Calculated properties

crystal, space group, method, effective mass of electrons [m_e]
C6H16Al2Cl4N2, No. 2, r2SCAN+D3(BJ), 1.00